Simulation summary

MgTi4O8 (F-43m) by r²SCAN+U → ⟨V_Bader⟩(Mg) 5.5 Å³, ⟨V_Bader⟩(Ti) 7.4 Å³, ⟨V_Bader⟩(O) 14.7 Å³
Rb3Nd2TbS6 (C2/m) by r²SCAN+rVV10 → ⟨V_Bader⟩(Rb) 27.6 Å³, ⟨V_Bader⟩(Nd) 19.3 Å³, ⟨V_Bader⟩(Tb) 16.5 Å³, ⟨V_Bader⟩(S) 33.8 Å³
La5MgIn6 (Immm) by DFT (r2SCAN) → ⟨V_Bader⟩(La) 26.2 Å³, ⟨V_Bader⟩(Mg) 8.8 Å³, ⟨V_Bader⟩(In) 35.6 Å³
Co2CuSnGe (Pmma) by DFT (r2SCAN) → ⟨V_Bader⟩(Co) 11.7 Å³, ⟨V_Bader⟩(Cu) 12.5 Å³, ⟨V_Bader⟩(Sn) 17.7 Å³, ⟨V_Bader⟩(Ge) 15.8 Å³
Na2Tl3AgBr6 (C2/m) by r²SCAN+rVV10 → ⟨V_Bader⟩(Na) 9.6 Å³, ⟨V_Bader⟩(Tl) 31.6 Å³, ⟨V_Bader⟩(Ag) 20.8 Å³, ⟨V_Bader⟩(Br) 37.2 Å³
YPd2Al9 (I41/amd) by DFT (r2SCAN) → ⟨V_Bader⟩(Y) 17.4 Å³, ⟨V_Bader⟩(Pd) 29.1 Å³, ⟨V_Bader⟩(Al) 13.9 Å³
Ag2ZrAl (Fm-3m) by DFT (r2SCAN) → ⟨V_Bader⟩(Ag) 21.8 Å³, ⟨V_Bader⟩(Zr) 14.6 Å³, ⟨V_Bader⟩(Al) 13.7 Å³
LaNi2Si (Cmcm) by DFT (r2SCAN) → ⟨V_Bader⟩(La) 20.9 Å³, ⟨V_Bader⟩(Ni) 16.2 Å³, ⟨V_Bader⟩(Si) 15.6 Å³